DFT results

Task: estimate the PBEsol+D3+SOC result for Ge3C (space group P3m1) (at 12 GPa).
Answer: electronic DOS in a window of about ±0.2 eV centered on the Fermi energy 0.201 states/eV per atom

Task: estimate the DFT-PBEsol result for WMo3Ag2Pt2 (space group Pmm2).
Answer: electronic DOS in a window of about ±0.2 eV centered on the Fermi energy 0.555 states/eV per atom

Task: estimate the PBE+D3(BJ) result for NbReS4 (space group P-6m2).
Answer: electronic DOS in a window of about ±0.2 eV centered on the Fermi energy 0.711 states/eV per atom, spin polarization P close to the Fermi level 9.69 % and highest spin magnetic moment among all atomic sites 0.212 μB

Task: estimate the DFT-PBE result for LuAlSn (space group Imma).
Answer: electronic DOS in a window of about ±0.2 eV centered on the Fermi energy 0.432 states/eV per atom

Task: estimate the DFT-PBEsol result for Fe (space group Fm-3m) (remark: doubtful).
Answer: electronic DOS in a window of about ±0.2 eV centered on the Fermi energy 1.602 states/eV per atom, mean carrier speed at the Fermi energy 3.778 10⁵ m/s, shear modulus (VRH average) 196.1 GPa, Hill Young's modulus EH 488.4 GPa, C11 475.9 GPa and C12 242.2 GPa
As measured, Fe (Im-3m) has a shear modulus of 81.6 GPa (293 K) and a Young's modulus of 210 GPa (99% Fe).

Task: estimate the DFT-PBEsol result for HfIr2NiSi4 (space group Pm) (+1.6% biaxial strain in the (010) plane, other dimensions held).
Answer: electronic DOS in a window of about ±0.2 eV centered on the Fermi energy 0.523 states/eV per atom

Q: What does DFT-PBE give for Bi2RuFeO6 (space group R3) (+0.8% uniaxial strain along [0001])?
A: The electronic DOS in a window of about ±0.2 eV centered on the Fermi energy is 0.671 states/eV per atom, the spin polarization P close to the Fermi level is -3.24 %, the highest spin magnetic moment among all atomic sites is 3.680 μB, the strain energy is 0.407 meV per atom and the uniaxial tensile stress (negative in compression) is 0.510 GPa.

Task: estimate the LAK result for AuHg3 (space group Pm-3m).
Answer: electronic DOS in a window of about ±0.2 eV centered on the Fermi energy 0.373 states/eV per atom

Task: estimate the r2SCAN+D3(BJ) result for MoReS2Se2 (space group P-6m2) (-0.5% biaxial strain in the (0001) plane).
Answer: electronic DOS in a window of about ±0.2 eV centered on the Fermi energy 0.441 states/eV per atom, strain energy 0.505 meV per atom and average in-plane stress (σxx + σyy)/2 (tensile > 0) -0.827 GPa

Task: estimate the DFT-PBEsol result for hcp Cu (space group P63/mmc) (+2.4% biaxial strain in the (11-20) plane).
Answer: electronic DOS in a window of about ±0.2 eV centered on the Fermi energy 0.327 states/eV per atom, mean carrier speed at the Fermi energy 9.659 10⁵ m/s and average in-plane stress (σxx + σyy)/2 (tensile > 0) 5.534 GPa

Task: estimate the LDA+SOC result for Hf2ZrSe3Te3 (space group P3m1) (-1% biaxial strain in the (0001) plane).
Answer: electronic DOS in a window of about ±0.2 eV centered on the Fermi energy 0.286 states/eV per atom

Q: What does r2SCAN+D3(BJ) give for AgIn (space group Pm-3m)?
A: The electronic DOS in a window of about ±0.2 eV centered on the Fermi energy is 0.365 states/eV per atom.

Task: estimate the AM05 result for RhRu2Ag (space group P3m1).
Answer: electronic DOS in a window of about ±0.2 eV centered on the Fermi energy 1.062 states/eV per atom and mean carrier speed at the Fermi energy 3.640 10⁵ m/s

Q: What does DFT-PBE give for ZrPt2NiGe4 (space group Pm) (-2% uniaxial strain along [010])?
A: The electronic DOS in a window of about ±0.2 eV centered on the Fermi energy is 0.500 states/eV per atom, the strain energy is 1.711 meV per atom and the uniaxial tensile stress (negative in compression) is -1.616 GPa.

Task: estimate the DFT-PBE result for CuZr (space group R-3m).
Answer: electronic DOS in a window of about ±0.2 eV centered on the Fermi energy 1.187 states/eV per atom, mean carrier speed at the Fermi energy 3.564 10⁵ m/s and energy relative to the Cm phase 307.8 meV per atom

Task: estimate the DFT (LDA) result for fluorite-type PtGa2 (space group Fm-3m) (+0.8% biaxial strain in the (001) plane).
Answer: electronic DOS in a window of about ±0.2 eV centered on the Fermi energy 0.380 states/eV per atom, mean carrier speed at the Fermi energy 10.56 10⁵ m/s, strain energy 0.517 meV per atom and average in-plane stress (σxx + σyy)/2 (tensile > 0) 0.761 GPa

Q: What does DFT-PBE give for CuIn (space group R-3m) (on the lattice of AuIn) (remark: doubtful: it relaxed to a cell whose proportions differ from the given one's by over 8%)?
A: The electronic DOS in a window of about ±0.2 eV centered on the Fermi energy is 0.418 states/eV per atom.

Task: estimate the DFT-PBE result for face-centered cubic Pd.
Answer: electronic DOS in a window of about ±0.2 eV centered on the Fermi energy 2.245 states/eV per atom and mean carrier speed at the Fermi energy 2.729 10⁵ m/s

Q: What does PW91 give for In2NAs (space group R3m)?
A: The electronic DOS in a window of about ±0.2 eV centered on the Fermi energy is 0.197 states/eV per atom.

Task: estimate the DFT-PBEsol result for MoCo2 (space group Fd-3m) (+0.75% uniaxial strain along [001]).
Answer: electronic DOS in a window of about ±0.2 eV centered on the Fermi energy 1.651 states/eV per atom, spin polarization P close to the Fermi level -21.51 %, highest spin magnetic moment among all atomic sites 0.610 μB, strain energy 0.637 meV per atom and uniaxial tensile stress (negative in compression) 2.400 GPa

Task: estimate the DFT (LDA) result for FeCo3PdNi3 (space group P-4m2) (+2.4% uniaxial strain along [001], other dimensions held).
Answer: electronic DOS in a window of about ±0.2 eV centered on the Fermi energy 1.182 states/eV per atom, spin polarization P close to the Fermi level -68.26 % and highest spin magnetic moment among all atomic sites 2.546 μB

Q: What does DFT-PBE give for BaVS3 (space group P63/mmc) (on the lattice of BaZrS3)?
A: The electronic DOS in a window of about ±0.2 eV centered on the Fermi energy is 0.458 states/eV per atom, the spin polarization P close to the Fermi level is 89.31 % and the highest spin magnetic moment among all atomic sites is 1.071 μB.

Q: What does PBE+D3(BJ) give for HfS2 (space group P63/mmc) (remark: doubtful)?
A: The electronic DOS in a window of about ±0.2 eV centered on the Fermi energy is 0.097 states/eV per atom.

Task: estimate the DFT-PBE result for BaMnPAs (space group I4/mmm) (+1.6% biaxial strain in the (110) plane) (remark: doubtful).
Answer: electronic DOS in a window of about ±0.2 eV centered on the Fermi energy 0.268 states/eV per atom

Task: estimate the DFT-PBEsol result for LuAuGe (space group P63mc) (+0.5% uniaxial strain along [0001]) (remark: doubtful).
Answer: electronic DOS in a window of about ±0.2 eV centered on the Fermi energy 0.155 states/eV per atom

Task: estimate the DFT-r2SCAN result for Zn2BiBr (space group R-3m) (at 2 GPa).
Answer: electronic DOS in a window of about ±0.2 eV centered on the Fermi energy 0.273 states/eV per atom and mean carrier speed at the Fermi energy 8.718 10⁵ m/s

Q: What does PBE+rVV10L give for HgSbS2 (space group P3m1) (on the lattice of HgSbSe2) (remark: doubtful)?
A: The electronic DOS in a window of about ±0.2 eV centered on the Fermi energy is 0.745 states/eV per atom and the mean carrier speed at the Fermi energy is 1.945 10⁵ m/s.

Task: estimate the DFT (LDA) result for ThGa (space group Cmcm) (on the lattice of ThAl).
Answer: electronic DOS in a window of about ±0.2 eV centered on the Fermi energy 0.919 states/eV per atom and mean carrier speed at the Fermi energy 3.674 10⁵ m/s

Q: What does WC give for rutile-type RuO2 (at 3 GPa)?
A: The electronic DOS in a window of about ±0.2 eV centered on the Fermi energy is 0.577 states/eV per atom.

Q: What does MS2 give for WReSe2Te2 (space group P-6m2)?
A: The electronic DOS in a window of about ±0.2 eV centered on the Fermi energy is 0.447 states/eV per atom and the highest spin magnetic moment among all atomic sites is 0.001 μB.

Task: estimate the DFT (LDA) result for face-centered cubic Au.
Answer: electronic DOS in a window of about ±0.2 eV centered on the Fermi energy 0.280 states/eV per atom, mean carrier speed at the Fermi energy 13.43 10⁵ m/s, shear modulus (VRH average) 24.34 GPa, Hill Young's modulus EH 70.08 GPa, Poisson's ratio from the Hill-averaged bulk and shear moduli 0.440 and longitudinal acoustic velocity (polycrystalline average) 3.389 km s⁻¹
As measured, Au (Fm-3m) has a shear modulus of 27 GPa (fcc), a Young's modulus of 81 GPa (hard), a Poisson's ratio of 0.42 (fcc, as drawn) and a longitudinal speed of sound of 3240 m/s, or 3.24 km/s (293 K, hard-drawn).

Q: What does DFT-PBEsol give for TiN (space group Fm-3m) (on the lattice of ZrN)?
A: The electronic DOS in a window of about ±0.2 eV centered on the Fermi energy is 0.578 states/eV per atom, the mean carrier speed at the Fermi energy is 5.530 10⁵ m/s, the shear modulus (VRH average) is 87.05 GPa, the Hill Young's modulus EH is 196.3 GPa, the C11 is 153.3 GPa and the C12 is 55.20 GPa.
Experiment gives unstrained TiN (NaCl type, Fm-3m) a Young's modulus of 390 GPa. Experiment gives unstrained TiN (cubic, Fm-3m) a shear modulus of 192 GPa.